an As dangling bond (backed by two Ga) with added SH near the interface of Al2O3 on As-terminated GaAs(001), 0.7 Å into the GaAs from interface 1, the upper As-terminated (001) face of GaAs against Al2O3 / TASK (remark: one site in one model; one charge is only metastable; a lower structure may be missing; the passivant doesn't stay bonded at the defect; the defect moves or rebonds away from this site; the same calculation in HSE06 missed its lab check) / trap energy E_T − E_V for the +1/0 transition, with respect to the GaAs valence band -0.88 eV
arsenic vacancy near the interface between HfO₂ and Ga-terminated GaAs(001), site 4.7 Å inside GaAs from interface 1, where the upper (001) face of GaAs, terminated by cations, meets HfO₂, with 4 Ga nearest neighbours / HISS (remark: one site in one model; a metastable level in HSE06; not converged with the cell's size; the same calculation in HSE06 missed its lab check) / trap energy E_T − E_V for the 0/-1 transition, with respect to the GaAs valence band 0.94 eV